Calculated properties

DFT (PBE) gives Bi substituting for Sn in GaSn (I-4m2) (1 in 16) a lattice constant a of 5.551 angstrom, a length of lattice vector c of 3.134 angstrom, a mean distance between the dopant and its 6 nearest neighbours of 3.048 angstrom and a relative variation of the volume per atom of 0.663 %.